Within TASK, nitrogen substituting for oxygen near the interface of amorphous Al$_{2}$O$_{3}$ on amorphous InGaZnO$_{4}$ (6.5 Å into the a-InGaZnO$_{4}$ from interface 1) (remark: one site in one model; a metastable level in HSE06; the glass itself may hold the carrier; includes a wider rearrangement of the stack; an unsure charge correction; its depth differs with its charge; the same calculation in HSE06 missed its lab check) is found to have a thermodynamic transition level ε(+5/+4) relative to the valence band maximum of amorphous InGaZnO$_{4}$ of 2.08 eV.

Within r2SCAN, an O vacancy near the interface of amorphous SiO2 on amorphous InGaZnO4 (model 2) (0.5 Å into the amorphous InGaZnO4 from interface 2) (remark: one site in one model; one charge is only metastable; the glass itself may hold the carrier; the defect moves or rebonds away from this site; a lower structure may be missing; the same calculation in HSE06 missed its lab check) is found to have a thermodynamic transition level ε(+2/0) relative to the valence band maximum of amorphous InGaZnO$_{4}$ of 1.93 eV.

Within TASK, indium substituting for hafnium near the interface of amorphous HfO$_{2}$ on amorphous InGaZnO$_{4}$ (1.5 Å from interface 1 in a-HfO$_{2}$, coordinated by 6 O) (remark: one site in one model; one charge is only metastable; the same calculation in HSE06 missed its lab check) is found to have a thermodynamic transition level ε(0/-1) relative to the valence band maximum of amorphous InGaZnO$_{4}$ of -0.14 eV.